| formula | symmetry | case | functional | remark | net spin moment of the cell [μB] | largest spin moment on one atom [μB] |
|---|---|---|---|---|---|---|
| Ge5Si | No. 186 | P_{Si} center, 1 in 6 | MS2 | doubtful | 0.305 | 0.020 |